We ran r²SCAN on InAlP₂:S (space group P-4m2) with S substituting 3.12% of P, [S_P] = 6.8×10²⁰ cm⁻³ (ordered alloy, periodic array of neutral dopants, at the undoped r2SCAN lattice, site symmetry mm2) (remark: not checked against measurements) and found that its average bond length around S is 2.545 angstrom, its smallest interatomic separation between S and its nearest neighbors (NN) is 2.420 angstrom, its maximum S–ligand bond length is 2.670 angstrom, its distance of S from the ideal lattice position is 0.02 angstrom and its average bond length of the replaced host atom before doping is 2.463 angstrom.